We ran r2SCAN on r2SCAN+rVV10 geometries on an O atom (bonded to C and Ti, and to Ti of the surface; one of 2 alike) of intact adsorbed Ti(OiPr)4 on clean C54-TiSi2(001) (coverage 0.64 × 10¹⁴ cm⁻²) (remark: the thin slab distorts; the surface is metastable, as it has a lower form) and found that its Bader charge of O (ground state) is -1.21 e, its Bader charge of O (with the core hole, counting its charge) is -0.75 e and its adsorbate's gain of Bader electrons with the core hole (which overstates the charge transfer) is 0.58.
We ran r2SCAN on r2SCAN+rVV10 geometries on an O atom (in ClMoO2; bonded to Mo; one of 2 alike) of the adsorbed product of the step Ge-H* + MoO2Cl2 → Ge-MoO2Cl* + HCl on H–Ge(111) (one Ge–H bond per top-layer atom) (coverage 0.80 × 10¹⁴ cm⁻²) (remark: the product may have lower forms; less sure, as electrons probably drifted into a level that the hole pulls down) and found that its Bader charge of O (with the core hole, counting its charge) is -0.55 e and its adsorbate's gain of Bader electrons with the core hole (which overstates the charge transfer) is 0.58.